Calculated properties

Q: What does PBEsol+DMFT give for orthorhombic CrBrI2 (Ama2) (remark: not the ground state)?
A: The largest lasting moment of a d shell in the paramagnet is 3.266 μB and the largest instantaneous moment of a d shell is 3.455 μB.

Q: What does PBEsol+DMFT give for Co3Cu3Sn2 (Pmmm) (+1% uniaxial strain along [010])?
A: The largest lasting moment of a d shell in the paramagnet is 0.821 μB, the largest instantaneous moment of a d shell is 1.529 μB and the mass enhancement of the quasiparticles is 2.154.

Task: estimate the PBEsol+DMFT result for monoclinic Cs2NiRhS4 (P2/c) ([010] axis strained uniaxially by -2%).
Answer: largest lasting moment of a d shell in the paramagnet 0.660 μB, largest instantaneous moment of a d shell 1.216 μB and mass enhancement of the quasiparticles 1.877

Task: estimate the PBEsol+DMFT result for hexagonal MnGe (P6/mmm).
Answer: largest lasting moment of a d shell in the paramagnet 1.830 μB and largest instantaneous moment of a d shell 2.550 μB

Task: estimate the PBEsol+DMFT result for orthorhombic CaMg2MnSe4 (Fmmm).
Answer: largest lasting moment of a d shell in the paramagnet 4.809 μB and largest instantaneous moment of a d shell 4.829 μB

Task: estimate the PBEsol+DMFT result for tetragonal Fe6Ga2N (P4/mmm) ((001)-plane biaxial strain: +2.4%, cell clamped out of plane).
Answer: largest lasting moment of a d shell in the paramagnet 1.842 μB and largest instantaneous moment of a d shell 2.357 μB

Q: What does PBEsol+DMFT give for MgMnSi (P4/nmm) (+2.4% uniaxial strain along [001], other dimensions held)?
A: The largest lasting moment of a d shell in the paramagnet is 1.836 μB and the largest instantaneous moment of a d shell is 2.532 μB.

Q: What does PBEsol+DMFT give for trigonal Ba3CaRu2S9 (P-3m1)?
A: The largest lasting moment of a d shell in the paramagnet is 0.205 μB, the largest instantaneous moment of a d shell is 1.520 μB and the mass enhancement of the quasiparticles is 1.070.